1. the aqueous cleavage of the Si-N bond of Si(OH)3-NH2 (a cluster model of silicon nitride) by F⁻, 6 further explicit waters, etchant at 1 mol/L, associative path: ωB97M-V/C-PCM//B3LYP-D4 (remark: this method missed its lab check) relative Gibbs energy of the pre-reactive complex (25 °C, separated reactants as zero) 15.7 kJ/mol, Gibbs free energy of the first transition state (Si-F bond formation) relative to the separated reactants at 25 °C 43.2 kJ/mol, free energy of the adduct intermediate relative to the isolated reactants at 25 °C 8.4 kJ/mol, ΔG(isolated reactants → transition state 2) for cleavage of the Si–N bond at 25 °C 9.2 kJ/mol, relative Gibbs energy of the post-reaction complex (25 °C, separated reactants as zero) -33.2 kJ/mol
2. OH⁻-mediated aqueous cleavage, with N(CH3)4⁺, of the Si-Si bond of SiF2-Si on a cage edge, in a ten-atom silicon cluster model capped with H mimicking a (100) face, extra explicit H2O: 3, etchant: 1 mol/L, preassociated, mechanism: associative: r²SCAN-D4/SMD//B3LYP-D4 (remark: this method missed its lab check) relative Gibbs energy of the pre-reactive complex (25 °C, separated reactants as zero) 28.2 kJ/mol, G(first intermediate, adduct) − G(separated reactants) at 25 °C -51.9 kJ/mol, ΔG(TS2, Si–Si cleavage) vs. separated reactants at 25 °C -31.9 kJ/mol, ΔG of the second intermediate vs. separated reactants (bond broken, new group bound to the center, 25 °C) -45.4 kJ/mol, Gibbs free energy change at 25 °C from the isolated reactants to the third transition state (transfer of hydrogen) -52.3 kJ/mol, relative Gibbs energy of the post-reaction complex (25 °C, separated reactants as zero) -145.6 kJ/mol
3. reaction in which HF2⁻, accompanied by NH4⁺, splits the Si–N bond of the silicon nitride model fragment Si(NH2)F2-N(SiH3)2 in an aqueous medium, extra explicit H2O: 3, etchant: 1 mol/L, preassociated, mechanism: associative: LC-ωPBE-D3(BJ)/SMD//B3LYP-D4 (remark: this method missed its lab check) relative Gibbs energy of the pre-reactive complex (25 °C, separated reactants as zero) 31.7 kJ/mol, G(first intermediate, adduct) − G(separated reactants) at 25 °C -1.4 kJ/mol, Gibbs free energy of the second transition state (H transfer) relative to the separated reactants at 25 °C 0.2 kJ/mol, second-intermediate free energy referenced to the free reactants (adduct, 25 °C) -24.1 kJ/mol, free-energy change at 25 °C on going from the isolated reactants to the third transition state (formation of the Si-F bond) -11.7 kJ/mol, Gibbs energy ΔG at 25 °C of the third intermediate (an adduct) referenced to infinitely separated reactants -68.4 kJ/mol
4. aqueous cleavage of the Si-H bond of Si-H on the dimer of a nine-atom cage cut from Si(100) and capped with H (a cluster model of silicon) by NH2O⁻, microsolvated by 3 extra waters, 1 mol/L etchant, associative route: r²SCAN-D4/SMD//B3LYP-D4 (remark: this method missed its lab check) relative Gibbs energy of the pre-reactive complex (25 °C, separated reactants as zero) 23.3 kJ/mol, Gibbs free energy of the first transition state (Si-O bond formation) relative to the separated reactants at 25 °C 25.5 kJ/mol, free energy of the adduct intermediate relative to the isolated reactants at 25 °C 9.7 kJ/mol, ΔG‡ of TS2 (Si–H scission with H transfer, 25 °C) measured from the separated reactants 73.5 kJ/mol, relative Gibbs energy of the post-reaction complex (25 °C, separated reactants as zero) -46.3 kJ/mol
5. Si-O bond cleavage of cluster Si(CH2NH2)(OH)2-OSiH3 (modelling a low-k film or a silane monolayer) by aqueous F⁻, microsolvated by 3 extra waters, 1 mol/L etchant, associative route: LC-ωPBE-D3(BJ)/SMD//B3LYP-D4 (remark: this method missed its lab check) relative Gibbs energy of the pre-reactive complex (25 °C, separated reactants as zero) 17.6 kJ/mol, Gibbs free energy of the first transition state (Si-F bond formation) relative to the separated reactants at 25 °C 40.2 kJ/mol, free energy of the adduct intermediate relative to the isolated reactants at 25 °C 36.1 kJ/mol, ΔG(isolated reactants → transition state 2) for cleavage of the Si–O bond at 25 °C 66.4 kJ/mol, relative Gibbs energy of the post-reaction complex (25 °C, separated reactants as zero) 35.3 kJ/mol
6. reaction in water in which H2SO5 oxidizes the Si–C bond of Si(OSiH3)2(OH)-CH3 (a molecular model of an organosilicate low-k material), stepwise oxidation mechanism, with 3 additional explicit waters, etchant as a preformed complex at 1 M: LC-ωPBE-D3(BJ)/SMD//B3LYP-D4 (remark: this method missed its lab check) relative Gibbs energy of the pre-reactive complex (25 °C, separated reactants as zero) 17.7 kJ/mol, free energy of TS1 (Si–O formation with H transfer) relative to the isolated reactants at 25 °C 79.9 kJ/mol, free energy of the adduct intermediate relative to the isolated reactants at 25 °C 74.2 kJ/mol, Gibbs energy of the second transition state relative to the separated reactants (C-O forms, Si-C breaks, O-O breaks and 2 H transfers, 25 °C) 191.6 kJ/mol, relative Gibbs energy of the post-reaction complex (25 °C, separated reactants as zero) -322.4 kJ/mol
7. the aqueous cleavage of the Ge-O bond of GeF3-OSi(OH)3 (a cluster model of a silicate of Ge) by water, 3 further explicit waters, in pure water, associative path: PBE0-D3(BJ)/SMD//B3LYP-D4 (remark: this method missed its lab check) relative Gibbs energy of the pre-reactive complex (25 °C, separated reactants as zero) 0.6 kJ/mol, Gibbs free energy of the first transition state (Ge-O bond formation) relative to the separated reactants at 25 °C 6.9 kJ/mol, G(first intermediate, adduct) − G(separated reactants) at 25 °C -30.2 kJ/mol, Gibbs free energy of TS2 (Ge–O bond formation) relative to the separated reactants at 25 °C -16.3 kJ/mol, second-intermediate free energy referenced to the free reactants (adduct, 25 °C) -50.9 kJ/mol, Gibbs free energy of TS3 (2 H transfers) relative to the separated reactants at 25 °C -22.0 kJ/mol
8. HF2⁻/NH4⁺-driven aqueous cleavage of the Si-N bond in the SiO_xN_y model cluster Si(OSiH3)2(NH2)-NHSiH3, extra explicit H2O: 3, etchant: 1 mol/L, preassociated, mechanism: associative: PBE0-D3(BJ)/SMD//B3LYP-D4 (remark: this method missed its lab check) relative Gibbs energy of the pre-reactive complex (25 °C, separated reactants as zero) 19.5 kJ/mol, Gibbs free energy of the first transition state (Si-F bond formation) relative to the separated reactants at 25 °C 32.1 kJ/mol, G(first intermediate, adduct) − G(separated reactants) at 25 °C -19.0 kJ/mol, Gibbs free energy of TS2 (Si–F bond formation) relative to the separated reactants at 25 °C 21.3 kJ/mol, second-intermediate free energy referenced to the free reactants (adduct, 25 °C) -11.7 kJ/mol, Gibbs free energy change at 25 °C from the isolated reactants to the third transition state (transfer of hydrogen) -12.9 kJ/mol
9. aqueous Si-Ge scission with F⁻ as the etching species (SiH2(GeH3)-GeH3 cluster for SiGe), microsolvated by 4 extra waters, 1 mol/L etchant, associative route: LC-ωPBE-D3(BJ)/SMD//B3LYP-D4 (remark: this method missed its lab check) relative Gibbs energy of the pre-reactive complex (25 °C, separated reactants as zero) 25.8 kJ/mol, Gibbs free energy of the first transition state (Si-F bond formation) relative to the separated reactants at 25 °C 59.8 kJ/mol, G(first intermediate, adduct) − G(separated reactants) at 25 °C 57.6 kJ/mol, ΔG of the second intermediate vs. separated reactants (bond broken, new group bound to the center, 25 °C) 88.4 kJ/mol, relative free energy ΔG of the bond-cleaved intermediate Int3 bearing a new group on the centre at 25 °C (separated reactants taken as zero) 89.8 kJ/mol, free energy of the H-transfer transition state TS4 relative to the isolated reactants at 25 °C 95.1 kJ/mol
10. aqueous-phase Si–N bond breaking by HF in silicon nitride modeled by the Si(OH)3-NH2 cluster, microsolvated by 6 extra waters, 1 mol/L etchant, associative route: ωB97M-V/SMD//B3LYP-D4 (remark: this method missed its lab check) relative Gibbs energy of the pre-reactive complex (25 °C, separated reactants as zero) -11.7 kJ/mol, Gibbs free energy of the first transition state (Si-F bond formation) relative to the separated reactants at 25 °C 17.9 kJ/mol, free energy of the adduct intermediate relative to the isolated reactants at 25 °C -46.4 kJ/mol, ΔG(separated reactants → TS2) for Si–N bond cleavage with transfer of hydrogen at 25 °C -26.7 kJ/mol, relative Gibbs energy of the post-reaction complex (25 °C, separated reactants as zero) -49.0 kJ/mol
11. the aqueous cleavage of the Sn-O bond of Sn(OH)F2-OSn(OH)3 (a cluster model of SnO2) by H3PO4, 3 further explicit waters, etchant at 1 mol/L, a path on which the metal first binds the new group: ωB97M-V/SMD//B3LYP-D4 (remark: this method missed its lab check; includes the metal's uptake of water; the metal may hold too few waters; forms with a further bridge, which can be much lower, were left out) relative Gibbs energy of the pre-reactive complex (25 °C, separated reactants as zero) -119.9 kJ/mol, Gibbs free energy of the first transition state (Sn-O bond formation) relative to the separated reactants at 25 °C -107.5 kJ/mol, Gibbs energy with respect to the infinitely separated reactants of the intermediate with the bond intact and a new group other than water coordinated to the metal at 25 °C -158.0 kJ/mol, relative Gibbs energy of the post-reaction complex (25 °C, separated reactants as zero) -133.9 kJ/mol
12. aqueous-phase hydrolysis of the Hf-O linkage by water in the Hf(OH)3-OHf(OH)3 cluster representing HfO2, no further explicit waters, etchant at 1 mol/L, hydrolysis: ωB97M-V/SMD//B3LYP-D4 (remark: this method missed its lab check; includes the metal's uptake of water; the metal may hold too few waters; forms with a further bridge, which can be much lower, were left out) relative Gibbs energy of the pre-reactive complex (25 °C, separated reactants as zero) -18.7 kJ/mol, Gibbs energy of activation Δ‡G from separated reactants (hafnium–oxygen bond cleavage, T = 25 °C) 34.0 kJ/mol, relative Gibbs energy of the post-reaction complex (25 °C, separated reactants as zero) 32.9 kJ/mol
13. aqueous reaction in which the HO2⁻ anion oxidizes the silicon–germanium bond of the SiGe model cluster Si(OH)3-Ge(SiH3)3, stepwise oxidative pathway, 1 M etchant, 3 added explicit waters: ωB97M-V/SMD//B3LYP-D4 (remark: this method missed its lab check) relative Gibbs energy of the pre-reactive complex (25 °C, separated reactants as zero) 1.9 kJ/mol, Gibbs free energy of the first transition state (Si-O bond formation) relative to the separated reactants at 25 °C 23.7 kJ/mol, G(first intermediate, adduct) − G(separated reactants) at 25 °C -5.2 kJ/mol, ΔG(isolated reactants → transition state 2) for cleavage of the Si–Ge bond at 25 °C -4.7 kJ/mol, ΔG of the second intermediate vs. separated reactants (bond broken, new group bound to the center, 25 °C) -55.0 kJ/mol, ΔG of TS3 relative to separated reactants (Ge–O formation, O–O scission, 25 °C) -8.0 kJ/mol
14. breaking of the Zn-S bond in a cluster model of ZnS, Zn(OH)(H2O)2-SH, on reaction with HCl in the aqueous phase, pathway with the new ligand coordinating to the metal first, 3 additional explicit waters, preformed etchant complex at 1 mol/L: LC-ωPBE-D3(BJ)/SMD//B3LYP-D4 (remark: this method missed its lab check; includes the metal's uptake of water; the metal may hold too few waters) relative Gibbs energy of the pre-reactive complex (25 °C, separated reactants as zero) -62.3 kJ/mol, Gibbs free energy of the first transition state (Zn-Cl bond formation) relative to the separated reactants at 25 °C -40.2 kJ/mol, Gibbs energy with respect to the infinitely separated reactants of the intermediate with the bond intact and a new group other than water coordinated to the metal at 25 °C -78.1 kJ/mol, ΔG(isolated reactants → transition state 2) for cleavage of the Zn–S bond at 25 °C -9.9 kJ/mol, relative Gibbs energy of the post-reaction complex (25 °C, separated reactants as zero) -31.3 kJ/mol
15. aqueous-phase oxidation of the Si-Si bond of SiH3-SiH3 (Si cluster model) by H2O2, 1 mol/L etchant, direct one-step oxidation, no extra explicit H2O: LC-ωPBE-D3(BJ)/SMD//B3LYP-D4 (remark: this method missed its lab check) relative Gibbs energy of the pre-reactive complex (25 °C, separated reactants as zero) 22.9 kJ/mol, Gibbs energy of the transition state relative to the separated reactants (2 Si-O bonds form, Si-Si breaks and O-O breaks, 25 °C) 175.0 kJ/mol, relative Gibbs energy of the post-reaction complex (25 °C, separated reactants as zero) -477.5 kJ/mol
16. the aqueous oxidation of the Si-Ge bond of Si(GeH3)3-GeH3 (a cluster model of SiGe) by H2O2 with F⁻, 3 further explicit waters, etchant at 1 mol/L, its parts already together, multistep oxidation: ωB97M-V/C-PCM//B3LYP-D4 (remark: this method missed its lab check) relative Gibbs energy of the pre-reactive complex (25 °C, separated reactants as zero) 36.4 kJ/mol, relative Gibbs free energy of TS1 (Si-O bond forming and 2 H transfers, 25 °C, separated reactants set to zero) 78.8 kJ/mol, free energy of the adduct intermediate relative to the isolated reactants at 25 °C 67.5 kJ/mol, Gibbs free energy of TS2 (Ge–O bond formation, Si–Ge and O–O bond cleavage, H transfer) relative to the separated reactants at 25 °C 103.3 kJ/mol, relative Gibbs energy of the post-reaction complex (25 °C, separated reactants as zero) -368.0 kJ/mol
17. aqueous cleavage of the Si-Sb bond of Si(OH)3-SbH2 (a cluster model of antimony-doped silicon) by HF, microsolvated by 3 extra waters, 1 mol/L etchant, associative route: ωB97M-V/SMD//B3LYP-D4 (remark: this method missed its lab check) relative Gibbs energy of the pre-reactive complex (25 °C, separated reactants as zero) 23.2 kJ/mol, relative Gibbs free energy of TS1 (Si-F bond forming and 2 H transfers, 25 °C, separated reactants set to zero) 54.2 kJ/mol, G(first intermediate, adduct) − G(separated reactants) at 25 °C 39.8 kJ/mol, ΔG(isolated reactants → transition state 2) for cleavage of the Si–Sb bond at 25 °C 46.6 kJ/mol, ΔG of the second intermediate vs. separated reactants (bond broken, new group bound to the center, 25 °C) 14.1 kJ/mol, Gibbs free energy change at 25 °C from the isolated reactants to the third transition state (transfer of hydrogen) 16.9 kJ/mol
18. OH⁻ attack on the Si-O bond of Si(OH)3-OH in water, no additional explicit H2O molecules, 1 mol/L etchant, associative route: r²SCAN-D4/SMD//B3LYP-D4 (remark: this method missed its lab check; with so few waters the separated reactants lie too high, so the etchant seems too reactive) relative Gibbs energy of the pre-reactive complex (25 °C, separated reactants as zero) -58.3 kJ/mol, Gibbs free energy of the first transition state (Si-O bond formation) relative to the separated reactants at 25 °C -0.6 kJ/mol, free energy of the adduct intermediate relative to the isolated reactants at 25 °C -38.9 kJ/mol, ΔG(isolated reactants → transition state 2) for cleavage of the Si–O bond at 25 °C -1.5 kJ/mol, relative Gibbs energy of the post-reaction complex (25 °C, separated reactants as zero) -59.2 kJ/mol
19. aqueous-phase Si–H hydrolysis of SiH2(OH)-H by H2O, associative pathway in pure water, 3 extra explicit H2O: DLPNO-CCSD(T)/CBS//B3LYP-D4 plus ωB97M-V/SMD solvation (remark: this method missed its lab check) relative Gibbs energy of the pre-reactive complex (25 °C, separated reactants as zero) 12.3 kJ/mol, free energy of the adduct intermediate relative to the isolated reactants at 25 °C 108.2 kJ/mol, ΔG‡ of TS2 (Si–H scission with H transfer, 25 °C) measured from the separated reactants 116.7 kJ/mol, relative Gibbs energy of the post-reaction complex (25 °C, separated reactants as zero) -73.3 kJ/mol
20. breaking of the Ti-O bond in a cluster model of TiO2, TiF3-OTi(OH)3, on reaction with H3PO4 in the aqueous phase, with 3 extra explicit water molecules and 1 M etchant, route where the new group first attaches to the metal: PBE0-D3(BJ)/SMD//B3LYP-D4 (remark: this method missed its lab check; includes the metal's uptake of water; the metal may hold too few waters; forms with a further bridge, which can be much lower, were left out) relative Gibbs energy of the pre-reactive complex (25 °C, separated reactants as zero) -29.5 kJ/mol, Gibbs free energy of the first transition state (Ti-O bond formation) relative to the separated reactants at 25 °C -4.6 kJ/mol, relative Gibbs energy of intermediate 1 (bond intact, new group other than H2O on the metal center, 25 °C, separated reactants = 0) -42.5 kJ/mol, Gibbs free energy of the second transition state (H transfer) relative to the separated reactants at 25 °C -22.9 kJ/mol, free energy of intermediate 2, with the bond unbroken and a new non-aqua ligand on the metal centre, relative to the isolated reactants at 25 °C -34.6 kJ/mol, G(TS3, Ti-O breaking) − ΣG(isolated reactants) at 25 °C 4.3 kJ/mol
21. the aqueous cleavage of the Al-O bond of [AlF2(H2O)3-OH2]⁺ by water, 3 further explicit waters, in pure water, water exchange: ωB97M-V/SMD//B3LYP-D4 (remark: this method missed its lab check) relative Gibbs energy of the pre-reactive complex (25 °C, separated reactants as zero) -10.2 kJ/mol
22. the aqueous cleavage of the Si-O bond of SiH2(GeH3)-OH (a cluster model of SiGe) by HF with H3O⁺, 3 further explicit waters, etchant at 1 mol/L, its parts already together, associative path: r²SCAN-D4/SMD//B3LYP-D4 (remark: this method missed its lab check) relative Gibbs energy of the pre-reactive complex (25 °C, separated reactants as zero) 25.6 kJ/mol, relative Gibbs free energy of TS1 (Si-F bond forming and 3 H transfers, 25 °C, separated reactants set to zero) 45.8 kJ/mol, free energy of the adduct intermediate relative to the isolated reactants at 25 °C 13.7 kJ/mol, relative Gibbs energy of the post-reaction complex (25 °C, separated reactants as zero) 6.0 kJ/mol
23. the aqueous cleavage of the Si-O bond of Si(CH3)3-OSi(OH)3 (a cluster model of a silylated oxide or low-k film) by H3PO4 with H3O⁺, 3 further explicit waters, etchant at 1 mol/L, its parts already together, direct path with no adduct: ωB97M-V/SMD//B3LYP-D4 (remark: this method missed its lab check) relative Gibbs energy of the pre-reactive complex (25 °C, separated reactants as zero) 27.0 kJ/mol, relative Gibbs energy of the post-reaction complex (25 °C, separated reactants as zero) 17.4 kJ/mol
24. breaking of the W-O bond in a cluster model of WO3, WO2(OH)-OWO2OH, on reaction with HF in the aqueous phase, with 6 extra explicit water molecules and 1 M etchant, route where the new group first attaches to the metal: r²SCAN-D4/SMD//B3LYP-D4 (remark: this method missed its lab check; includes the metal's uptake of water; the metal may hold too few waters; forms with a further bridge, which can be much lower, were left out) relative Gibbs energy of the pre-reactive complex (25 °C, separated reactants as zero) -59.9 kJ/mol, free energy of TS1 (W–F formation with H transfer) relative to the isolated reactants at 25 °C -43.7 kJ/mol, relative Gibbs energy of intermediate 1 (bond intact, new group other than H2O on the metal center, 25 °C, separated reactants = 0) -89.4 kJ/mol, Gibbs free energy of the second transition state (H transfer) relative to the separated reactants at 25 °C -57.2 kJ/mol, free energy of intermediate 2, with the bond unbroken and a new non-aqua ligand on the metal centre, relative to the isolated reactants at 25 °C -64.0 kJ/mol, G(TS3, W-O breaking) − ΣG(isolated reactants) at 25 °C -35.4 kJ/mol